cubic thallium hexafluorosilicate / HSE06 / calculated bandgap energy: 6.25 eV
tetragonal potassium azide / HSE06 / calculated bandgap energy: 5.53 eV
rock-salt quicklime / evGW0 / calculated bandgap energy: 6.81 eV; vs experiment: band gap = 6.9 eV (rocksalt)
BaLiCl3 (space group I4/mcm) / HSE06 / calculated bandgap energy: 5.78 eV